Calculations on substitutional germanium on the aluminum site complexed with substitutional hafnium on the aluminum site in AlN (aluminum nitride) (in its lowest form at each charge) with hybrid DFT (HSE06) (remark: not checked against measurements) yield a change in formation energy at a hydrostatic volume change of -1.5% (charge -1, Fermi level at the valence band top) of 310 meV, a change in formation energy at a hydrostatic volume change of +1.5% (charge -1, Fermi level at the valence band top) of -305 meV, a change in formation energy at -2% biaxial strain in the (001) plane (charge -1, Fermi level at the valence band top) of 727 meV, a change in formation energy at +2% biaxial strain in the (001) plane (charge -1, Fermi level at the valence band top) of -760 meV, a change in formation energy at -1% strain under uniaxial stress along [100] in the most favourable orientation (charge -1, Fermi level at the valence band top) of 131 meV and a change in formation energy at +1% strain under uniaxial stress along [100] in the most favourable orientation (charge -1, Fermi level at the valence band top) of -140 meV.